{"compound": "gallium(III) nitride", "system": "complex of Li at the Ga position and As at the N position, charge +1, spin 1/2, about C1 symmetry, nucleus: Ga with 3 N at 1.91 to 1.94 Å and 1 As at 2.46 Å, 2.46 Å from the atom with the most spin", "method": "r²SCAN on HSE06 geometries", "remark": "a lower, rearranged state exists", "⁶⁹Ga quadrupolar coupling constant C_Q [MHz]": 28.4, "Voronoi spin population of the atom [electrons]": 0.047}
{"compound": "monoclinic gallia", "system": "Mo at the Ga position, charge +2, spin 1/2, on the Ga site with 6 O at a mean 2.00 Å, about Cs symmetry, nucleus: Ga with 4 O at 1.81 to 1.94 Å, 3.38 Å from the atom with the most spin", "method": "r²SCAN on HSE06 geometries", "⁶⁹Ga quadrupolar coupling constant C_Q [MHz]": 32.0, "Voronoi spin population of the atom [electrons]": 0.000}